DFT results

aqueous etch step in which water breaks the Ge-H bond of SiGe (modeled as the cluster GeH(SiH3)F-H), 3 additional explicit water molecules, pure water, associative mechanism by DLPNO-CCSD(T)/CBS//B3LYP-D4 plus ωB97M-V/SMD solvation (remark: this method missed its lab check) => Gibbs energy of the reactant complex relative to the separated reactants (25 °C) 24.0 kJ/mol, Gibbs energy of the intermediate relative to the separated reactants (adduct, 25 °C) 24.2 kJ/mol, Gibbs energy of the second transition state relative to the separated reactants (Ge-H breaks and 4 H transfers, 25 °C) 156.0 kJ/mol, Gibbs energy of the product complex relative to the separated reactants (25 °C) 5.8 kJ/mol
Σ57 STGB with boundary plane (774) and tilt axis [1-10] in bcc niobium by PBEsol (remark: not checked against measurements; the work of separation may be too high) => work of separation 3.91 J/m²
a-Si3N4 surface bearing 4.3 NH2 groups and 4.3 NH groups per nm², ethanol adsorbed, supercell area of 1.16 nm² by optB88-vdW//r2SCAN+rVV10 (remark: not checked against measurements; one patch of a glass that a learned potential made; the slab has a lower form) => molecular adsorption energy (negative if bound) -0.90 eV
reaction TiBr4(g) + 7/3 [AlI3]2(g) + 7/2 H2(g) → TiAl(s) + 1/6 AlBr3(g) + 7/2 AlBrI2(g) + 7 HI(g) by CCSD(T) with measured sublimation enthalpies and rev-vdW-DF2's formation energy of the solid => reaction enthalpy at 298 K 8.49 eV
θ-CuAl2 in I4/mcm, r2SCAN structure by LAK => product ρλ of resistivity and mean free path (constant mean free path, along a) 8.56 ×10⁻¹⁶ Ω m², product ρλ of resistivity and mean free path (constant mean free path, along c) 7.02 ×10⁻¹⁶ Ω m², product ρλ of resistivity and mean free path (constant mean free path, from the conductivity's mean over directions) 7.98 ×10⁻¹⁶ Ω m²
amorphous In-Ga-Zn oxide (In:Ga:Zn = 2:2:1), In atom (bonded to 6 O at 2.12 to 2.35 Å), defect-free, quenched sample 3 by r2SCAN with semicore states (remark: such values missed their lab check, which had only other elements; a learned potential made the glass) => quadrupole coupling C_Q of ¹¹⁵In -184 MHz
a-InGaZnO4 at a low density of 5.24 g/cm³, O atom (bonded to 1 In, 1 Ga and 1 Zn; 3.46 Å from the defect) at interstitial H (charge -1; as H on metal; nearest metals In at 1.8 Å, In at 1.9 Å, Zn at 2.6 Å, Ga at 2.8 Å and In at 3.4 Å) by r²SCAN (remark: not checked against measurements; a learned potential made the glass; usually not the lowest form at this charge; includes a lasting rearrangement of the glass; without the cell's charged background, about 0.2 eV higher per unit of positive charge; with the core hole its sign may differ) => initial-state O 1s binding-energy shift (relative to its element's mean in the defect-free film) -0.36 eV, initial-state O 1s binding-energy shift (relative to the same atom without the defect) -0.01 eV
gas-phase reaction HfEt(OMe)3 → HfH(OMe)3 + C2H4 by PBE0-D3(BJ) (remark: not checked against measurements) => reaction enthalpy at 298 K 129.7 kJ/mol, reaction entropy at 298 K and 1 bar 141 J/(mol K)
bare Cu(111), tricarbonyl(2,3-dimethylbutadiene)ruthenium adsorbed on a full inhibitor layer of butylphosphonic acid (bound by BuPO3H2 → PC4H10O3* + ½ H2; 5.4 per nm²), 1.48 nm² cell by r2SCAN+rVV10 => shortest distance from the molecule's H to an inhibitor's H 2.20 Å, height of the precursor's Ru above the undisturbed layer's top heavy atom 4.0 Å, net Bader charge of the adsorbed molecule -0.01 e
w-Al0.67Sc0.33N with Be at 12.5% of the metal sites and charge-balancing vacancies at 4.17% of the N sites, no applied stress, one SQS realization with cell contents Al26Sc16Be6N46 by r²SCAN => longitudinal sound speed along c at open circuit 8.48 km/s
F atom elimination from CF3 upon gas-phase electron capture to leave the CF2⁻ anion by B2GP-PLYP-D3(BJ)//ωB97X-D3(BJ) (remark: not checked against measurements) => thermochemical threshold energy at 0 K 3.42 eV
amorphous indium-gallium oxide (3:1 In:Ga), In atom (bonded to 5 O at 2.02 to 2.34 Å), defect-free, melt-quenched sample 2 by r²SCAN (remark: such values missed their lab check, which had only other elements; a learned potential made the glass) => quadrupole coupling C_Q of ¹¹⁵In 364 MHz, field-gradient asymmetry η 0.58
a free-standing (010) film of 6 cation layers cut from antipolar orthorhombic (Pbca) Hf0.5Zr0.5O2, indexed on a 10.0 × 5.2 × 5.1 Å cell, Hf and Zr in alternate planes, with 2 H2O taken up on each face per 51 Å² cell by one-shot HSE06 on r2SCAN+rVV10 orbitals and geometries (remark: this method missed its lab check; sensitive to the arrangement of H; the k-mesh can miss a band edge) => ionisation energy (from the bulk band edge, face with the higher vacuum level) 8.11 eV, ionisation energy (from the bulk band edge, face with the lower vacuum level) 7.85 eV
Si2CN4 in Aea2, Al on Si's site, with the pure elements as reservoirs by r2SCAN with HSE06 band edges (remark: not checked against measurements) => formation energy with Fermi level in mid gap -0.36 eV, most stable charge with Fermi level in mid gap -1 e
a-Si2N2O, reaction Si-O + HCl → Si-Cl + H-O of one molecule with one Si-O bond, one bond chosen for a low TS, 1.63 Å long, coordination 3 O + 1 N at the attacked Si and 2 Si at the leaving O, angle at that O 122° by r2SCAN+rVV10 (remark: a learned potential made the glass) => zero-point correction to the energy of the molecule beside the bond before it reacts (relative to the free gas and the empty glass) 0.06 eV
clean (110) facet of W, reaction [C3H9O3Si]* + HfCp(NMe2)3 → NMe2* + [C3H9O3Si]Hf(C5H5)(NMe2)2* (HfCp(NMe2)3 = (cyclopentadienyl)tris(dimethylamido)hafnium) at a full inhibitor layer of trimethoxy(phenyl)silane (bound by SiPh(OMe)3 → SiC9H13O3* + ½ H2; 1.3 per nm²), surface cell area 1.48 nm², p = 10 Pa by transition-state theory on rev-vdW-DF2//r2SCAN+rVV10 (remark: not checked against measurements; a product has no bond to the surface, and might desorb; other bonds change too; with estimated vibrations) => log10 of the net rate per site in s⁻¹, ignoring competing reactions (150 °C) -24.5, log10 of the net rate per site in s⁻¹, ignoring competing reactions (250 °C) -21.2, log10 of the net rate per site in s⁻¹, ignoring competing reactions (350 °C) -18.9
atomic H adsorbed on Ru(0001) precovered with 7.5 CO per nm², 1.59 nm² cell by optB88-vdW//rev-vdW-DF2 (remark: the same calculation in rev-vdW-DF2 missed its lab check on clean surfaces) => formation energy (against H2(g)) -0.44 eV
trimethyl(pyrrolidino)silane adsorbed on hydroxylated α-Al2O3(0001), with 15.3 bridging OH per nm², molecular adsorption, coverage 0.73 nm⁻² by r2SCAN+rVV10 (remark: not checked against measurements) => adsorption energy (negative if bound) -0.89 eV
cubic zinc-blende GaN with 8.33% of the cations substituted by Yb, no applied stress, one SQS realization with cell contents Ga44Yb4N48 by r2SCAN+rVV10 => volume per cation site 23.44 Å³
TiSi2 in P6_222, γ-line for a rigid shift of 1/3[11-20] on the (0001) plane, interplanar spacing 2.19 Å at the slip plane by LDA on r2SCAN geometries (remark: not checked against measurements) => unstable stacking fault energy (relaxed only along the normal) 1496 mJ/m²
Cl-passivated Ge(001)-(2×1), neutral B atom on Ge's site, surface supercell of 1.28 nm² by RPBE//r2SCAN+rVV10 (remark: r2SCAN+rVV10 missed its lab check) => segregation energy from the ninth atomic layer to the top atomic layer (negative if favourable) -0.08 eV, segregation energy from the ninth atomic layer to the second atomic layer (negative if favourable) -0.06 eV, segregation energy from the ninth atomic layer to the third atomic layer (between the dimer rows) (negative if favourable) 0.19 eV, segregation energy from the ninth atomic layer to the third atomic layer (under a dimer row) (negative if favourable) -0.02 eV, segregation energy from the ninth atomic layer to the fourth atomic layer (between the dimer rows) (negative if favourable) 0.15 eV, segregation energy from the ninth atomic layer to the fourth atomic layer (under a dimer row) (negative if favourable) -0.11 eV
amorphous indium gallium zinc oxide with an atomic ratio of In:Ga:Zn = 10:1:1, O atom (neighbours In at 2.11 Å (which has 4 O), In at 2.14 Å (6 O), In at 2.20 Å (5 O), In at 2.21 Å (6 O); 2.64 Å from the defect) at an O vacancy (charge +1; the missing O was bonded to 4 In; nearest metals In at 2.2 Å, In at 2.2 Å, In at 2.3 Å, In at 2.3 Å and In at 3.4 Å) by r²SCAN (remark: not checked against measurements; a learned potential made the glass; it may ionize in a larger cell; this form is never the stable one in HSE06) => isotropic ¹⁷O hyperfine coupling -62.3 MHz, principal ¹⁷O hyperfine value (smallest in size) -54.6 MHz, principal ¹⁷O hyperfine value (middle in size) -54.9 MHz, principal ¹⁷O hyperfine value (largest in size) -77.3 MHz
zinc-blende GaP, Au_Ga defect, N↑ − N↓ equivalent to 1 μB at q = -1 and 0 μB at q = -2 by DD-r2SCAN (remark: such barriers missed their lab check, and real ones can be far lower) => Marcus capture barrier (electron capture at charge -1) 2.25 eV, Marcus capture barrier (hole capture at charge -2) 1.49 eV
a free-standing (111) film of 5 cation layers cut from polar orthorhombic (Pca21) HfO2, polar axis c, with 1 × (F⁻ added on the positive face and O replaced by F on the negative face) per 45 Å² cell by r2SCAN+rVV10 (remark: not checked against measurements) => change from the bulk in the spacing between cation layers 1 and 2 (counted from the polarization's positive face) 0.1 %, change from the bulk in the spacing between cation layers 2 and 3 (counted from the polarization's positive face) -0.1 %, change from the bulk in the spacing between cation layers 3 and 4 (counted from the polarization's positive face) 0.2 %, change from the bulk in the spacing between cation layers 4 and 5 (counted from the polarization's positive face) -0.4 %
gaseous MoCl4(NEt2), name: tetrachloro(diethylamido)molybdenum by ωB97M-V//ωB97X-D3(BJ) => Mo 4d share of the orbital emptied by vertical ionization 63 %, Cl 3p share of the orbital emptied by vertical ionization 34 %, root-mean-square radius of the orbital emptied by vertical ionization 1.7 Å
perovskite CaTiO3 with 1 N for O and 1 F for O in 8 formula units, lowest arrangement found, stress-free, space group P1, pseudocubic axes a ≤ b ≤ c by PBEsol on r2SCAN+rVV10 geometries (remark: this method missed its lab check) => optical permittivity along a 6.12, optical permittivity along b 6.14, optical permittivity along c 6.04
Lu5Ni2In4 in Pbam, r²SCAN geometry, c < a < b setting by HSE06 + Boltzmann transport with a constant relaxation time (remark: the same calculation in r2SCAN missed its lab check on Hall coefficients for a constant mean free path; so anisotropic that a polycrystal's value can lie far from the mean) => ordinary weak-field Hall coefficient at 295 K (negative if electron-like) (field along a) -1.22 ×10⁻¹⁰ m³/C, ordinary weak-field Hall coefficient at 295 K (negative if electron-like) (field along b) 2.38 ×10⁻¹⁰ m³/C, ordinary weak-field Hall coefficient at 295 K (negative if electron-like) (field along c) -0.972 ×10⁻¹⁰ m³/C, ordinary weak-field Hall coefficient at 295 K (negative if electron-like) (averaged over directions) 0.065 ×10⁻¹⁰ m³/C
Ta2N in P-31m, Cu solute, chemical potentials bounded by the elemental phases or spontaneous vacancy formation, competing compounds not considered by optB86b-vdW on r2SCAN geometries (remark: not checked against measurements) => equilibrium activation energy of diffusion as an interstitial, from its most stable site (Ta-rich) 3.50 eV, equilibrium activation energy of diffusion as an interstitial, from its most stable site (N-rich) 5.05 eV
interface between hcp Re(0001) and fcc Cu(111), bottom-to-top order, 13:16 surface-cell match, maximum strain 0.8%, 14° twist between close-packed rows of successive crystals by r2SCAN + Landauer transport (remark: this method missed its lab check; an idealized interface) => specific resistance 1.43 fΩ m², mean electron reflection probability (incident from the lower Re) 69.6 %, mean electron reflection probability (incident from the upper Cu) 59.6 %, Landauer conductance per area 0.4504 ×10¹⁵ S/m²
dissociative ionization of gaseous RuO(OH)2 into Ru(OH)2 + O⁺ + 2 e⁻ by electron impact by ωB97M-V//ωB97X-D3(BJ) (remark: not checked against measurements; a ground state's spin is unsure) => thermochemical threshold energy at 0 K 18.26 eV
free-standing ZrO2 slab (parent phase: polar orthorhombic Pca21, orientation: (101), cation layers: 8), polar c axis, 1×2 supercell, 1 F⁻ adsorbed on the positive surface and as many O replaced by F on the negative surface per 74 Å² cell by r2SCAN+rVV10 (remark: not checked against measurements) => change from the bulk in the spacing between cation layers 1 and 2 (counted from the polarization's positive face) -25.4 %, change from the bulk in the spacing between cation layers 2 and 3 (counted from the polarization's positive face) 16.3 %, change from the bulk in the spacing between cation layers 3 and 4 (counted from the polarization's positive face) -7.2 %, change from the bulk in the spacing between cation layers 4 and 5 (counted from the polarization's positive face) 2.3 %, change from the bulk in the spacing between cation layers 5 and 6 (counted from the polarization's positive face) -0.4 %, change from the bulk in the spacing between cation layers 6 and 7 (counted from the polarization's positive face) 6.1 %
B in place of one Si atom 2.5 Å below the Si-terminated tetragonal WSi2(112) surface by rev-vdW-DF2 (remark: this method missed its lab check on pure metals) => substitution energy (B taken from gaseous BH3 minus 3/2 H2, Si returned to solid Si) -0.10 eV, segregation energy (from the like site 4.4 Å deep, negative if this site is favored) -0.68 eV